Simulation summary

DFT-r2SCAN run on C diffusion along the Σ11 (113)[1-10] symmetric tilt grain boundary in bcc Mo (remark: this method missed its lab check) finished: E_segr vs the solute in its ground-state site in bulk Mo (<0 = bound) = -3.07 eV